DFT results

## isolated Rb⁰–Pd⁰ atom pair, lowest electronic state obtained, classical binary collision, repulsive part of the potential only, energy in the centre-of-mass frame
scalar-relativistic PBE0 results
remark: not checked against measurements
diffusion cross section at 100 eV: 4.64 Å²
diffusion cross section at 300 eV: 3.02 Å²
diffusion cross section at 1000 eV: 1.72 Å²
diffusion cross section at 3000 eV: 0.897 Å²

## an isolated pair of neutral F and Si atoms, lowest electronic state found, classical scattering by the repulsive part of the potential, by centre-of-mass energy
scalar-relativistic LDA results
remark: not checked against measurements
diffusion cross section at 100 eV: 2.05 Å²
diffusion cross section at 300 eV: 1.15 Å²
diffusion cross section at 1000 eV: 0.474 Å²
diffusion cross section at 3000 eV: 0.190 Å²

## an isolated pair of neutral P and Ca atoms, lowest electronic state found, classical scattering by the repulsive part of the potential, by centre-of-mass energy
scalar-relativistic LDA results
remark: not checked against measurements
diffusion cross section at 100 eV: 3.30 Å²
diffusion cross section at 300 eV: 1.90 Å²
diffusion cross section at 1000 eV: 0.824 Å²
diffusion cross section at 3000 eV: 0.359 Å²

## isolated Ar⁰–Zn⁰ atom pair, lowest electronic state obtained, classical binary collision, repulsive part of the potential only, energy in the centre-of-mass frame
scalar-relativistic PBE0 results
remark: not checked against measurements
diffusion cross section at 100 eV: 3.37 Å²
diffusion cross section at 300 eV: 1.93 Å²
diffusion cross section at 1000 eV: 1.01 Å²
diffusion cross section at 3000 eV: 0.488 Å²

## isolated He⁰–W⁰ atom pair, lowest electronic state obtained, classical binary collision, repulsive part of the potential only, energy in the centre-of-mass frame
scalar-relativistic r2SCAN results
remark: not checked against measurements
diffusion cross section at 100 eV: 1.74 Å²
diffusion cross section at 300 eV: 0.905 Å²
diffusion cross section at 1000 eV: 0.389 Å²
diffusion cross section at 3000 eV: 0.156 Å²

## an isolated pair of neutral H and Sb atoms, lowest electronic state found, classical scattering by the repulsive part of the potential, by centre-of-mass energy
scalar-relativistic LDA results
remark: not checked against measurements
diffusion cross section at 100 eV: 1.17 Å²
diffusion cross section at 300 eV: 0.549 Å²
diffusion cross section at 1000 eV: 0.203 Å²
diffusion cross section at 3000 eV: 0.0654 Å²

## isolated Mn⁰–Ga⁰ atom pair, lowest electronic state obtained, classical binary collision, repulsive part of the potential only, energy in the centre-of-mass frame
scalar-relativistic CCSD(T) results
remark: not checked against measurements; less sure, as one determinant describes the pair poorly
diffusion cross section at 100 eV: 3.61 Å²
diffusion cross section at 300 eV: 2.18 Å²
diffusion cross section at 1000 eV: 1.12 Å²
diffusion cross section at 3000 eV: 0.578 Å²

## isolated F⁰–Cu⁰ atom pair, lowest electronic state obtained, classical binary collision, repulsive part of the potential only, energy in the centre-of-mass frame
scalar-relativistic CCSD(T) results
remark: not checked against measurements
diffusion cross section at 100 eV: 2.30 Å²
diffusion cross section at 300 eV: 1.33 Å²
diffusion cross section at 1000 eV: 0.644 Å²
diffusion cross section at 3000 eV: 0.298 Å²

## isolated Si⁰–Pt⁰ atom pair, lowest electronic state obtained, classical binary collision, repulsive part of the potential only, energy in the centre-of-mass frame
scalar-relativistic CCSD(T) results
remark: not checked against measurements
diffusion cross section at 100 eV: 3.92 Å²
diffusion cross section at 300 eV: 2.49 Å²
diffusion cross section at 1000 eV: 1.31 Å²

## isolated Na⁰–Bi⁰ atom pair, lowest electronic state obtained, classical binary collision, repulsive part of the potential only, energy in the centre-of-mass frame
scalar-relativistic r2SCAN results
remark: not checked against measurements
diffusion cross section at 100 eV: 4.01 Å²
diffusion cross section at 300 eV: 2.43 Å²
diffusion cross section at 1000 eV: 1.24 Å²
diffusion cross section at 3000 eV: 0.612 Å²

## isolated F⁰–Zn⁰ atom pair, lowest electronic state obtained, classical binary collision, repulsive part of the potential only, energy in the centre-of-mass frame
scalar-relativistic Hartree-Fock results
remark: not checked against measurements
diffusion cross section at 100 eV: 2.48 Å²
diffusion cross section at 300 eV: 1.40 Å²
diffusion cross section at 1000 eV: 0.665 Å²
diffusion cross section at 3000 eV: 0.306 Å²

## isolated Li⁰–Cd⁰ atom pair, lowest electronic state obtained, classical binary collision, repulsive part of the potential only, energy in the centre-of-mass frame
scalar-relativistic LDA results
remark: not checked against measurements
diffusion cross section at 100 eV: 2.09 Å²
diffusion cross section at 300 eV: 1.08 Å²
diffusion cross section at 1000 eV: 0.463 Å²
diffusion cross section at 3000 eV: 0.186 Å²